When Pt2CuAl in Pmmm is calculated with PBEsol, the lowest optical phonon at the zone centre (negative if imaginary) is 88.17 cm⁻¹, the electron-phonon coupling constant λ is 0.152 and the electrons' mean free path at 300 K is 28.22 nm.

We ran PBEsol on Cd5SSe4 in I-4, no. 82 and found that its lowest optical phonon at the zone centre (negative if imaginary) is 46.72 cm⁻¹.

When VPd2Cu in P4/mmm, no. 123 is calculated with HSE06, the lowest optical phonon at the zone centre (negative if imaginary) is 102.1 cm⁻¹.

We ran PBEsol on Mg4O3S in I-42m (at 12 GPa) and found that its lowest optical phonon at the zone centre (negative if imaginary) is 220.7 cm⁻¹, its mean electronic relative permittivity is 3.822, its long-wavelength refractive index (mean over directions) is 1.955 and its birefringence (extraordinary less ordinary index) is 0.063.

We ran PBEsol on Hf2N in Pnnm and found that its lowest optical phonon at the zone centre (negative if imaginary) is 64.30 cm⁻¹.

When Y3AlN4 in R3m, no. 160 is calculated with r2SCAN, the lowest optical phonon at the zone centre (negative if imaginary) is 50.07 cm⁻¹.

When SnHg2Cd2S5 in Imm2 is calculated with r2SCAN, the lowest optical phonon at the zone centre (negative if imaginary) is -48.53 cm⁻¹.

When Al3AsSb2 in I-4m2, no. 119 (+3% uniaxial deformation along [001]) is calculated with r2SCAN, the lowest optical phonon at the zone centre (negative if imaginary) is 67.83 cm⁻¹, the mean lattice thermal conductivity at 300 K is 41.85 W/(m K), the lattice thermal conductivity across the c axis at 300 K is 45.60 W/(m K) and the mean lattice thermal conductivity at 300 K with a single isotope of each element is 43.38 W/(m K).

When CaGaAlSe2S2 in P21 (+0.8% biaxial strain in the (010) plane) is calculated with PBEsol, the lowest optical phonon at the zone centre (negative if imaginary) is 10.89 cm⁻¹.

We ran PET-OMat-S (machine-learned potential) on Al2SbAs in P4/mmm and found that its lowest optical phonon at the zone centre (negative if imaginary) is -78.25 cm⁻¹.

When SrSeO4 in I4_1/a, no. 88 ((001) biaxial strain, ε∥ = -2.25%, ε⊥ = 0) is calculated with r2SCAN, the lowest optical phonon at the zone centre (negative if imaginary) is 102.8 cm⁻¹, the mean electronic relative permittivity is 3.013, the long-wavelength refractive index (mean over directions) is 1.736 and the birefringence (extraordinary less ordinary index) is -0.009.

We ran PBEsol on LiCa2AsO in P4/mmm and found that its lowest optical phonon at the zone centre (negative if imaginary) is 108.1 cm⁻¹.